Calculated properties

crystal & space group & case & method & remark & result \\
\hline
gaseous CHF2CN & - & name: difluoroacetonitrile & CCSD(T)//ωB97X-D3(BJ) & not checked against measurements; the ion is at best metastable & anion vertical detachment energy (the anion is much stretched) 2.33 eV \\
gas-phase dissociation Pd(allyl)H → PdH + allyl & - & - & B2GP-PLYP-D3(BJ)//ωB97X-D3(BJ) & not checked against measurements & bond dissociation energy at 0 K 2.37 eV \\
β-silicon nitride & - & O$_{N}$, 3-fold Si-coordinated N site, mean distance 1.73 Å, total magnetic moment 0 μB for q = +1 and 1 μB for q = 0 & DFT (r2SCAN) & one charge is never the lowest (negative U); one vibration describes it poorly; from an extrapolated curve; such values missed their lab check & Huang Rhys factor (charge 0, from the geometry of charge +1) 71 \\
dissociation of adsorbed CH$_3$CCHC into adsorbed CH$_2$CCHC and H on Ni/Si-terminated NiSi(010) (b < a < c setting) & - & - & harmonic transition-state theory on RPBE//rev-vdW-DF2 & - & log10 of the forward rate constant in s⁻¹ (200 °C) 1.7; log10 of the forward rate constant in s⁻¹ (300 °C) 3.6; log10 of the forward rate constant in s⁻¹ (400 °C) 4.9; log10 of the backward rate constant in s⁻¹ (300 °C, per site at unit coverages) 6.4 \\
aqueous-phase reaction of the OH⁻ anion with the cyclic silicon nitride cluster SiF$_2$NH(SiH$_2$NH)$_2$ that breaks the Si–N bond of SiF$_2$-NH & - & 3 extra explicit H2O, [etchant] = 1 M, associative pathway & ωB97M-V/SMD//B3LYP-D4 & this method missed its lab check; in ωB97M-V/SMD it lies below a neighboring minimum, so is no barrier from that side & Gibbs energy of the third transition state relative to the separated reactants (Si-N breaks and H transfer, 25 °C) 4.3 kJ/mol \\
OsAl & Pm-3m & randomly placed Al vacancies, 6.1 per 100 lattice sites, or 12% of the Al sites & DFT (PBEsol) & - & density 13.6 g/cm³; volume change from the perfect crystal with as many sites (uncertain by 0.5 points or more) -2.8 % \\
single F-for-Ta substitution 4.2 Å under the terminating Si plane of TaSi$_2$(10$\bar{1}$2) & - & optimized geometry has F off its nominal site & RPBE on rescaled rev-vdW-DF2 geometries & the same calculation in rev-vdW-DF2 missed its lab check on pure metals & substitution energy (F taken from gaseous HF minus ½ H2, Ta returned to solid Ta) 4.60 eV \\
vapor-phase ligand metathesis of Ga(C$_2$H$_5$)$_3$ with Al(CH$_3$)$_3$ giving Ga(C$_2$H$_5$)$_2$(CH$_3$) and Al(C$_2$H$_5$)(CH$_3$)$_2$ & - & - & collision-limit rate theory on PBE0-D3(BJ)//ωB97X-D3(BJ) & not checked against measurements; no saddle was found, and the real rate may be far lower & log10 of an upper bound on the rate constant in cm³ molecule⁻¹ s⁻¹ (100 °C, high-pressure limit) -9.5; log10 of an upper bound on the rate constant in cm³ molecule⁻¹ s⁻¹ (200 °C, high-pressure limit) -9.5; log10 of an upper bound on the rate constant in cm³ molecule⁻¹ s⁻¹ (300 °C, high-pressure limit) -9.4; log10 of an upper bound on the rate constant in cm³ molecule⁻¹ s⁻¹ (400 °C, high-pressure limit) -9.4 \\
amorphous SiO2 with 4.1 OH per nm² & - & reaction Mo(cht)(CO)3 → Mo(cht)(CO)2* + CO (Mo(cht)(CO)3 = tricarbonyl(cycloheptatriene)molybdenum) at a full inhibitor layer of butylphosphonic acid (bound by BuPO3H2 + OH* → PC4H10O3* + H2O; 3.4 per nm²), less one molecule per cell,, 1.45 nm² cell, gas at 10 Pa & transition-state theory on HSE06-D3(BJ)//r2SCAN+rVV10 & not checked against measurements; a spectator ligand has slipped on or left its metal; from a constrained structure, not a true saddle; one patch of a glass that a learned potential made; the slab has a lower form; with estimated vibrations & log10 of the net rate per site in s⁻¹, ignoring competing reactions (150 °C) -17.1; log10 of the net rate per site in s⁻¹, ignoring competing reactions (250 °C) -14.0; log10 of the net rate per site in s⁻¹, ignoring competing reactions (350 °C) -12.0 \\
elementary step MoCl$_4$* → MoCl$_3$* + Cl* on Zn-covered Mo(110) with 14.3 preadsorbed Zn atoms per nm² & - & simulation cell of 1.12 nm² in the surface plane & harmonic transition-state theory on rev-vdW-DF2 & this method missed its lab check on clean surfaces' barriers; may be too fast, as any rise to the separated fragments isn't counted & log10 of the forward rate constant in s⁻¹ (200 °C) 7.0; log10 of the forward rate constant in s⁻¹ (300 °C) 8.1; log10 of the forward rate constant in s⁻¹ (400 °C) 8.8; log10 of the reaction probability per collision from the gas (300 °C) 0.0 \\
oxygen-deficient monoclinic ZrO$_2$ (P21/c) with Al at a cation fraction of 12.5%, compensating vacancies at 3.12% of the oxygen positions and plane-by-plane dopant filling of contiguous cation planes normal to the polar cell's b axis & - & fully relaxed Zr$_{28}$Al$_4$O$_{62}$ supercell & DFT-LDA & not checked against measurements & shortest edge of the pseudocubic cell 5.072 Å; middle edge of the pseudocubic cell 5.104 Å; longest edge of the pseudocubic cell 5.262 Å \\
tetragonal SrCu$_2$Si$_2$ & I4/mmm & - & PBEsol + Boltzmann transport & the same calculation in r2SCAN missed its lab check & phonon-limited resistivity at 295 K (along a) 11.1 μΩ cm; phonon-limited resistivity at 295 K (along c) 7.21 μΩ cm; phonon-limited resistivity at 295 K (averaged over directions) 9.40 μΩ cm \\